Calculated properties

crystal & space group & system & theory & remark & result & measured \\
\hline
SiTe & No. 5 & two-dimensional (2D) nanosheet, 2-layer-thick film & MS1 & - & calculated Eg 0.84 eV & bulk SiTe (amorphous): optical gap 1.24 eV (mobility edge to mobility edge transition, pump-probe reflectivity) \\
Ru2Co2NiSi10 & C2/m & - & PET-OMat-S (machine-learned potential) & without LO-TO splitting & maximum zone-center phonon frequency (no LO-TO splitting) 418 cm-1 & - \\
SnGe6 & No. 44 & substitutional Al on the Ge site (Al_Ge) (site 2 of 7), 1 of 24 replaced & HSE06 & doubtful: it includes the strain energy of another functional's geometry & substitution energy E_sub 0.30 eV & - \\
Ag3Ga2AlSe6 & No. 82 & substitutional Cd on the Ga site (Cd_Ga) (site 2 of 3), 1 of 4 replaced & PBEsol & - & substitution energy E_sub 0.94 eV & - \\